Simulation summary

* Hf3CoSi3 (space group C2/m), (001) surface: DFT-r2SCAN E_surf 1.89 J m-2
* Ti₃Cu₂Ga (space group Fd-3m, cubic): DFT-r2SCAN enthalpy of formation -0.23 eV atom⁻¹
* Co₇Ge (space group C2/m, monoclinic): DFT-r2SCAN atomic volume 11.2 Å3/atom
* TlGa₂N₃ (space group Cmc2₁, orthorhombic), (100) surface plane: DFT-r2SCAN E_surf 1.45 J m-2